Calculated properties

crystal; symmetry; system; method; remark; result
[M − C3H5]⁺ formation by electron-impact dissociative ionization of gas-phase M = Ti(allyl)Cl3, e⁻ + M → TiCl3⁺ + allyl + 2 e⁻; -; -; CCSD(T)//ωB97X-D3(BJ); "not checked against measurements; some of this molecule's thresholds have a large triples correction"; thermochemical threshold energy at 0 K 10.89 eV
SiO2 on Si(001); -; Si dangling bond (backed by three Si, a model of the Pb1 centre) near the interface, 0.6 Å into the Si from interface 2, total charge -1, reaction: Si-H → bare Si + H in a nearby bond; HSE06; "one path at one site in one model; more than one step, with one saddle converged; this method missed its lab check"; energy of the transition state relative to the neutral passivated site alone and an electron at the conduction edge of Si 2.87 eV
rock-salt MgO with 4 Sc for Mg and 2 Mg vacancies per 16 formula units; -; zero-stress geometry in C2/m, lowest-energy atomic arrangement found, axes chosen so that apc ≤ bpc ≤ cpc; r2SCAN+rVV10; not checked against measurements; "lattice constant a 4.256 Å; lattice constant b 4.256 Å; lattice constant c 4.259 Å; volume per formula unit 19.28 Å³; largest deviation of a cell angle from 90° 0.4 degrees"
amorphous Al2O3 film on amorphous In3GaZn2O8; -; "In atom (bonded to 5 O at 2.00 to 2.36 Å; 2.2 Å from the defect's centre; 0.2 Å into the amorphous Al2O3 from the interface) at an O vacancy (charge +2; 1.1 Å into the amorphous In3GaZn2O8 from the interface) in a stack"; PBEsol ΔSCF on HSE06 geometries; "atoms' shifts narrowly missed their lab check; one small model of the interface; includes a wider rearrangement of the stack"; "core-level In 3d binding-energy shift (relative to the same atom without the defect) 0.71 eV; initial-state part of the In 3d shift (relative to the same atom without the defect) 0.77 eV; final-state (screening) part of the In 3d shift (relative to the same atom without the defect) -0.06 eV"
adsorbed Ni atom on suspended monolayer MoS2 (2H phase) under 2% biaxial compression; -; -; rev-vdW-DF2; not checked against measurements; binding energy of the free neutral atom to the sheet (positive if bound) 3.35 eV
decomposition of surface-bound SiF3 to surface-bound SiF2 and fluorine adatom on Pt(111); -; -; rev-vdW-DF2; -; "Si-F distance in the transition state (breaking bond) 2.64 Å; magnitude of the transition state's imaginary frequency (rigid slab) 118 cm-1; net Bader charge on the adsorbate in the transition state 0.24 e; zero-point correction to the forward barrier -0.05 eV"
the reaction Si3H8* → SiH3SiHSiH3* + H* on Si-terminated Mo3Si(110) precovered with 3.0 CO per nm²; -; 1.35 nm² cell; optB88-vdW//rev-vdW-DF2; the same calculation in rev-vdW-DF2 missed its lab check on clean surfaces' barriers; "energy of the transition state relative to the gas-phase reactant -1.44 eV; energy of the transition state less that on the clean surface, both relative to the gas 0.02 eV"
RuCp2 adsorbed on bare Ni(111); -; coverage 1.20 per nm², reacted: split into RuC5H5 (on Ni) and C5H5 (on Ni), 5 Ru-C bonds opened; r2SCAN+rVV10; "this method missed its lab check; other products may be lower"; reactive adsorption energy from the gas (negative if exothermic) -1.93 eV
α-AlF3(01-12) decorated with a single added AlF3 unit; -; "ligand transfer F* + BCl3 → Cl* + BFCl2, which hands Cl to the added Al atom (originally bonded to 5 F; already with 1 Cl in place of as many F), in-plane supercell area: 1.92 nm2"; r2SCAN+rVV10; -; "zero-point correction to the adsorption energy before reaction 0.03 eV; zero-point correction to the reaction energy (from the separated reactants to the separated products) 0.00 eV"
alpha-quartz silicon(IV) oxide; -; S-Na pair (S_O–Na_i), charge 0, spin 1/2, about C1 symmetry, nucleus: O with 2 Si at 1.59 to 1.70 Å and 1 Na at 2.17 Å, 1.7 Å from the atom with the most spin; HSE06; -; "isotropic ¹⁷O hyperfine coupling a -29.6 MHz; axial ¹⁷O hyperfine coupling b (A∥ = a + 2b) -2.21 MHz; quadrupole coupling eQVzz/h of ¹⁷O -5.76 MHz; field-gradient asymmetry η 0.16; net spin on the atom (in its Voronoi cell) 0.018 electrons; net s spin on the atom (in its PAW sphere) 0.003 electrons"
t-Hf0.25Zr0.75O2:Sr (P42/nmc) with 6.25% Sr on the cation sublattice and 3.12% charge-compensating V_O on the O sublattice; -; σ = 0, single SQS configuration, Zr23Hf7Sr2O62; r2SCAN+rVV10; "the tetragonal cell is distorted, and is tetragonal only on average; nearer to cubic than to tetragonal"; "effective coordination number of Sr 8.1; mean bond length of Sr 2.530 Å; effective coordination number of Zr 6.8; mean bond length of Zr 2.154 Å; effective coordination number of Hf 6.5; mean bond length of Hf 2.127 Å"
hexagonal lanthanum sesquioxide; -; vacancy-mediated Sc diffusion on the La sublattice, path: the lowest for long-range travel within one plane, charge -3; r2SCAN; "a rival form or path lies close; not checked against measurements"; "lowest principal value of the saddle's elastic dipole less the ground state's orientation average (positive if it expands the crystal) -3.3 eV; middle principal value of the saddle's elastic dipole less the ground state's orientation average (positive if it expands the crystal) 1.5 eV; highest principal value of the saddle's elastic dipole less the ground state's orientation average (positive if it expands the crystal) 18.9 eV"
NH2/NH-terminated β-Si3N4(0001) (6.0 NH2/nm², 6.0 NH/nm²); -; "etch step (*N)SiF3 + SF4(g) → *N(SF3) + SiF4(g) (SF4 breaking the last Si-N back bond; once the site has reacted with 2 HF; the site also has a dative bond), lateral cell size: 1.50 nm²"; HSE06-D3(BJ)//r2SCAN+rVV10 with a ωB97M-V cluster correction; "not checked against measurements; the reference surface relaxed to a lower form"; adsorption energy before reaction (negative if bound) -0.47 eV
hexagonal MoTe2 (2H, P63/mmc) with 6.25% As occupancy of the Te site (1.6×10²¹ As atoms/cm³); -; bulk layered material, ordered neutral dopants, lattice constants fixed at pristine r2SCAN+rVV10 values, SOC neglected; LAK on r2SCAN+rVV10 geometries; "not checked against measurements; its carriers are neither clearly free nor bound"; "energy of the conduction valley at K relative to the band edge (undoped host) 0.171 eV; change on doping in the energy of the conduction valley at K relative to the band edge -0.062 eV; depth of the valence valley at K below the valence band edge (undoped host) 0.025 eV"
amorphous In-Ga-Zn oxide (In:Ga:Zn = 2:3:1); -; "O atom (bonded to 1 In and 2 Ga; 3.24 Å from the defect) at an O vacancy (charge +2; the missing O was bonded to 1 In and 2 Ga; nearest metals In at 2.0 Å, Ga at 2.3 Å, Ga at 2.5 Å, Ga at 3.5 Å and Ga at 3.7 Å)"; r2SCAN; "not checked against measurements; a learned potential made the glass; includes a lasting rearrangement of the glass; without the cell's charged background, about 0.2 eV higher per unit of positive charge; with the core hole its sign may differ"; "initial-state O 1s binding-energy shift (relative to its element's mean in the defect-free film) 0.14 eV; initial-state O 1s binding-energy shift (relative to the same atom without the defect) -0.12 eV"
elemental tantalum (Ta); Im-3m, no. 229; randomly distributed substitutional Hf on Ta sites, c = 12.0/100 per lattice site; PBEsol; -; "density 16.7 g/cm³; volume change from the perfect crystal with as many sites (uncertain by 0.5 points or more) 2.3 %"
MoOCl3* → MoOCl2* + Cl* on Mo(110) already carrying 10.7 × 10¹⁴ Si adatoms/cm²; -; periodic surface cell of 1.12 square nanometres; rev-vdW-DF2; -; "Mo-Cl distance in the transition state (breaking bond) 2.72 Å; magnitude of the transition state's imaginary frequency (rigid slab) 63 cm-1; net Bader charge on the adsorbate in the transition state -1.48 e; zero-point correction to the forward barrier 0.00 eV"
decomposition of adsorbed CH2CH to adsorbed CH2 and adsorbed CH on Si/Ti-terminated Ti5Si3(0001); -; -; harmonic transition-state theory on rev-vdW-DF2; "this method missed its lab check on barriers; the program warned about an electronic state"; "log10 of the forward rate constant in s⁻¹ (200 °C) 2.4; log10 of the forward rate constant in s⁻¹ (300 °C) 4.3; log10 of the forward rate constant in s⁻¹ (400 °C) 5.6; log10 of the backward rate constant in s⁻¹ (300 °C, per site at unit coverages) -1.1"
non-crystalline Ga-Zn oxide of metal composition Ga:Zn = 1:5; -; "O atom (bonded to 1 Ga and 3 Zn; 2.86 Å from the defect) at interstitial H (charge -1; as H on metal; nearest metals Zn at 1.6 Å, Zn at 1.8 Å, Zn at 3.1 Å, Zn at 3.2 Å and Ga at 3.3 Å)"; HSE06 on r2SCAN geometries; "such values missed their lab check; a learned potential made the glass; usually not the lowest form at this charge"; quadrupole coupling C_Q of ¹⁷O 2.57 MHz
w-aluminium nitride; -; Pd substitutional on Al (PdAl), charge -1, spin 1, about Cs symmetry, nucleus: N with 4 Al at 1.90 to 1.91 Å, 3.04 Å from the atom with the most spin; r2SCAN on HSE06 geometries; in a test radical the isotropic part was over 25% off the all-electron value; "isotropic ¹⁴N hyperfine coupling a 4.96 MHz; axial ¹⁴N hyperfine coupling b (A∥ = a + 2b) 0.85 MHz"
reaction Ru(dmbd)(CO)3* → Ru(CO)3* + dmbd* on Al-terminated RuAl(100) precovered with 16.1 H per nm²; -; 1.61 nm² cell, dmbd: 2,3-dimethylbutadiene; harmonic transition-state theory on optB88-vdW//rev-vdW-DF2; "the same calculation in rev-vdW-DF2 missed its lab check on clean surfaces' barriers; DFT didn't follow the whole path; may be too fast, as any rise to the separated fragments isn't counted"; "log10 of the forward rate constant in s⁻¹ (200 °C) 10.0; log10 of the forward rate constant in s⁻¹ (300 °C) 10.4; log10 of the forward rate constant in s⁻¹ (400 °C) 10.8; log10 of the reaction probability per collision from the gas (300 °C, if the layer doesn't block it) 0.0"
Ti substituting for Rh at the coincidence interface of RhAl(110) with O-terminated α-quartz SiO2(0001); -; one solute atom per 1.25 nm², matched at 10:6 surface cells, rotated by 0°, SiO2 strained by 0.9% and -1.1%; r2SCAN; "not checked against measurements; an idealized interface, with no sites tried inside the SiO2; the partner has distorted; the conductor would break within itself first; the fracture surfaces are metastable; the bare oxygen-rich face may have a lower form"; free-surface segregation energy from a substitutional site in bulk RhAl (negative if bound) (solute on the RhAl fracture surface) -3.83 eV
3C-SiC; F-43m; Cu on Si's site, 3C polytype, charge +1, spin 1, about C3v symmetry, nucleus: Si with 4 C at 1.87 to 1.89 Å, 3.11 Å from the atom with the most spin, mean of 6 alike; DD-PBE0 on HSE06 geometries; the isotropic part lacks core polarization; "isotropic ²⁹Si hyperfine coupling a 5.84 MHz; axial ²⁹Si hyperfine coupling b (A∥ = a + 2b) -0.77 MHz"
gaseous TiCl3(NEtMe); -; name: trichloro(ethylmethylamido)titanium; binary-encounter-Bethe (BEB) theory on G0W0 levels//ωB97X-D3(BJ); not checked against measurements; "peak total electron-impact ionization cross section 24.6 Å²; electron energy at the peak of the ionization cross section 72 eV"
Ta4N5 (tantalum nitride); I4/m, no. 87; migration of the F interstitial, via kick-out of N by F, along the fastest direction [001], p(F2) = 1 bar, assuming a dilute solution and no compound formation; r2SCAN + harmonic transition-state theory; "not checked against measurements; one hop wasn't confirmed by a DFT saddle, so a barrier may be higher"; "log10 of the permeability in atoms/(m s) (100 °C) -21.2; log10 of the permeability in atoms/(m s) (400 °C) -3.6; log10 of the permeability in atoms/(m s) (800 °C) 4.7"
reaction H2O + Hf(OH)3(NHHfF3) → Hf(OH)3(NH2) + HfF3(OH) in aqueous solution; -; non-ionized species at 1 mol·L⁻¹ in pure water, solvent not modeled explicitly; r2SCAN-D4/SMD//B3LYP-D4; checked against only a few measurements; Gibbs energy of reaction at 25 °C -57.2 kJ/mol
Ga3AlP4 (gallium aluminum phosphide); P-43m, no. 215; Sb substitutional on Ga (SbGa), atomically ordered alloy; HSE06; -; "transition level above valence band (+2/+1) 1.13 eV; transition level below conduction band (+2/+1) 1.16 eV; transition level above valence band (+1/0) 1.49 eV; transition level below conduction band (+1/0) 0.80 eV"
sphalerite-type cadmium(II) telluride; -; Er substitutional on Cd (ErCd), atoms exchanged with reservoirs of the pure elements; HSE06; "the guest's 4f shell is frozen; not checked against measurements"; "formation energy with Fermi level in mid gap -1.69 eV; most stable charge with Fermi level in mid gap 1 e; formation energy with Fermi level at valence band top (charge +1) -2.48 eV"
cobalt monosilicide (CoSi); P213, no. 198; S interstitial defect (S_i), at 1 bar S2, assuming no compound formation; r2SCAN+rVV10 on rescaled r2SCAN geometries; "not checked against measurements; the small cell strains the interstitial, raising its energy"; "log10 of the solubility in S atoms per host atom (100 °C) -91.0; log10 of the solubility in S atoms per host atom (400 °C) -52.7; log10 of the solubility in S atoms per host atom (800 °C) -34.9"
zinc blende ZnTe; -; Sb substitutional on Zn (SbZn), 1E20 defects/cc, defect charge +1, free-carrier scattering off; HSE06 (partly with r2SCAN force constants) + T-matrix and Boltzmann transport; "the same calculation in r2SCAN missed its lab check on dopants that give free carriers; the defect's scattering is probably a little low; from a small supercell, whose images affect the defect strongly"; "lattice thermal conductivity at 300 K (free paths limited by boundaries to 20 nm) 2.21 W/(m K); lattice thermal conductivity at 300 K (free paths limited by boundaries to 100 nm) 3.81 W/(m K); lattice thermal conductivity at 300 K (free paths limited by boundaries to 1000 nm) 5.59 W/(m K)"
hydroxylated m-HfO2(-111) (terminal OH: 2.3 nm⁻², bridging OH: 2.3 nm⁻²) with 3.1 nm⁻² F replacing OH; -; recoil ejection of Hf from the surface, θ = 0° kick along the outward normal to Hf, anchored by 6 Hf-O and 1 Hf-F bonds, 2.01 Å below the highest atom, 1.31 nm² cell, 0 K; r2SCAN; -; "mean length of its Hf-O bonds to the surface (before the kick) 2.13 Å; length of its Hf-F bond to the surface (before the kick) 2.54 Å; Bader charge of the kicked Hf (before the kick) 2.67 e; mean Bader charge of the F bonded to it (before the kick) -0.78 e; mean Bader charge of the O bonded to it (before the kick) -1.31 e"
amorphous In-Ga-Zn oxide (In:Ga:Zn = 3:2:1); -; "O atom (bonded to 1 In, 1 Ga and 1 Zn; 2.86 Å from the defect) at an O vacancy (charge 0; the missing O was bonded to 3 In; nearest metals In at 1.7 Å, In at 2.0 Å, In at 2.3 Å, Ga at 3.0 Å and Ga at 3.5 Å)"; r2SCAN; "such values missed their lab check; a learned potential made the glass"; "quadrupole coupling C_Q of ¹⁷O 3.22 MHz; field-gradient asymmetry η 0.73"